monoclinic ordered In0.75Ga0.25S in No. 11 by DFT (r2SCAN) -> net magnetization 0.00 Bohr magnetons per atom
monoclinic ordered W0.6Mo0.4Cl3 in No. 12 by r²SCAN+U+rVV10 -> net magnetization 0.00 Bohr magnetons per atom
K2Ag(SeO4)2 in C2/m by DFT (r2SCAN) -> net magnetization 0.00 Bohr magnetons per atom
tetragonal CrBeCl4 in No. 132 by r²SCAN+rVV10 -> net magnetization 0.00 Bohr magnetons per atom
hexagonal Pb2Rh3Sr in No. 183 by DFT (r2SCAN) -> net magnetization 0.00 Bohr magnetons per atom
tetragonal PtRb2I2Cl4 in No. 139 by r²SCAN+rVV10 -> net magnetization 0.00 Bohr magnetons per atom
rhombohedral Pt2IrB2 in No. 166 by DFT (LDA) -> net magnetization 0.00 Bohr magnetons per atom
cubic Lu2CaO4 in No. 227 by DFT (r2SCAN) -> net magnetization 0.00 Bohr magnetons per atom
tetragonal Y2LiB6 in No. 127 by DFT-PBE -> net magnetization 0.00 Bohr magnetons per atom
TlAgS2 in Pna21 by r²SCAN+rVV10 -> net magnetization 0.00 Bohr magnetons per atom
trigonal Be4NbY2S in No. 156 by DFT (r2SCAN) -> net magnetization 0.10 Bohr magnetons per atom
trigonal FeIn2O5H in No. 156 by DFT (r2SCAN) -> net magnetization 0.00 Bohr magnetons per atom
AgHgSBr in Pmc21 by DFT (r2SCAN) -> net magnetization 0.00 Bohr magnetons per atom
CaYFe2Ni2Ge2Si2 in P-4m2 by DFT (r2SCAN) -> net magnetization 0.00 Bohr magnetons per atom
MgTm2Se4 spinel by HSEsol (remark: 4f moments left out) -> net magnetization 0.00 Bohr magnetons per atom
orthorhombic CuNaS in No. 63 by DFT (r2SCAN) -> net magnetization 0.00 Bohr magnetons per atom
hexagonal Fe2NiBa3O9 in No. 186 by DFT (r2SCAN) -> net magnetization 0.53 Bohr magnetons per atom
monoclinic IrSm2LiO6 in No. 14 by DFT (r2SCAN) (remark: 4f moments left out) -> net magnetization 0.00 Bohr magnetons per atom
hexagonal dicesium disulfide in No. 189 by r²SCAN+rVV10 -> net magnetization 0.00 Bohr magnetons per atom
NaMnCr3S6 in C2 by hybrid DFT (HSE06) -> net magnetization 1.27 Bohr magnetons per atom
triclinic Cr2PdO4 in No. 2 by DFT (r2SCAN) -> net magnetization 0.00 Bohr magnetons per atom
UPt3 in P63/mmc by DFT-PBE -> net magnetization 0.39 Bohr magnetons per atom
orthorhombic ordered ZrI0.5Br1.5 in No. 31 by r²SCAN+rVV10 -> net magnetization 0.00 Bohr magnetons per atom
W2Te3S in Cm by r²SCAN+rVV10 -> net magnetization 0.00 Bohr magnetons per atom
CsAlTi2O6 in R3m by DFT (r2SCAN) -> net magnetization 0.00 Bohr magnetons per atom
HfTaAl3C4 in P-6m2 by DFT-PBE -> net magnetization 0.00 Bohr magnetons per atom
NaLiSb2O4 in P-1 by DFT (r2SCAN) -> net magnetization 0.00 Bohr magnetons per atom
Pd5Cl14 in C2/m by DFT (r2SCAN) -> net magnetization 0.00 Bohr magnetons per atom
Na4SiS4 in P-421c by r²SCAN+rVV10 -> net magnetization 0.00 Bohr magnetons per atom
Cs2Mn7As4Te2 in Pmm2 by r²SCAN+rVV10 -> net magnetization 0.33 Bohr magnetons per atom
rhombohedral MoCrO3F3 in No. 146 by r²SCAN+U -> net magnetization 0.00 Bohr magnetons per atom
triclinic (C2H4O2)2(Cl2) in No. 2 by r²SCAN+D4 -> net magnetization 0.00 Bohr magnetons per atom